Relaxed structures from a DFT study of atomic H adsorbed on Ru(0001) precovered with 11.8 F per nm²

They can include metastable forms and reference structures, such as a clean host or a free molecule. Learned potentials proposed many of the starting structures, and made any amorphous part.

A slab (F12HRu64), relaxed in rev-vdW-DF2 with the first 32 atoms held:
77
Lattice="10.8425 0 0 -5.4212 9.3898 0 0 0 22.5" pbc="T T F"
Ru 0 1.565 6
Ru 2.711 1.565 6
Ru 5.421 1.565 6
Ru 8.132 1.565 6
Ru -1.355 3.912 6
Ru 1.355 3.912 6
Ru 4.066 3.912 6
Ru 6.777 3.912 6
Ru -2.711 6.26 6
Ru 0 6.26 6
Ru 2.711 6.26 6
Ru 5.421 6.26 6
Ru -4.066 8.607 6
Ru -1.355 8.607 6
Ru 1.355 8.607 6
Ru 4.066 8.607 6
Ru 1.355 0.783 8.138
Ru 4.066 0.783 8.138
Ru 6.777 0.783 8.138
Ru 9.487 0.783 8.138
Ru 0 3.13 8.138
Ru 2.711 3.13 8.138
Ru 5.421 3.13 8.138
Ru 8.132 3.13 8.138
Ru -1.355 5.477 8.138
Ru 1.355 5.477 8.138
Ru 4.066 5.477 8.138
Ru 6.777 5.477 8.138
Ru -2.711 7.825 8.138
Ru 0 7.825 8.138
Ru 2.711 7.825 8.138
Ru 5.421 7.825 8.138
Ru 0.002 1.557 10.299
Ru 2.712 1.568 10.256
Ru 5.425 1.564 10.302
Ru 8.137 1.568 10.255
Ru -1.353 3.908 10.276
Ru 1.357 3.907 10.279
Ru 4.077 3.908 10.268
Ru 6.771 3.909 10.268
Ru -2.717 6.25 10.285
Ru 0.002 6.26 10.26
Ru 2.723 6.25 10.287
Ru 5.425 6.251 10.268
Ru -4.066 8.61 10.278
Ru -1.347 8.607 10.279
Ru 1.351 8.606 10.282
Ru 4.072 8.61 10.28
Ru 4.01 0.769 12.34
Ru 6.838 0.762 12.34
Ru 9.4 0.755 12.347
Ru 2.717 3.141 12.324
Ru 8.126 3.139 12.322
Ru -0.003 3.199 12.329
Ru -1.338 5.473 12.322
Ru 1.348 5.482 12.311
Ru 4.074 5.471 12.342
Ru 6.774 5.474 12.343
Ru -2.701 7.807 12.295
Ru 2.703 7.808 12.295
Ru 5.425 7.822 12.326
Ru 1.451 0.75 12.353
Ru 5.42 3.119 12.358
Ru 0 7.805 12.366
H 5.423 0.12 13.319
F 0.011 1.524 13.777
F -0.038 4.583 13.944
F 1.437 7.042 13.926
F -1.451 7.055 13.925
F 2.744 0.328 13.993
F 8.108 0.308 13.987
F 5.415 3.008 14.239
F 2.56 3.121 14.206
F 8.27 3.103 14.205
F 3.949 5.556 14.218
F 6.896 5.558 14.219
F 5.422 7.989 14.213
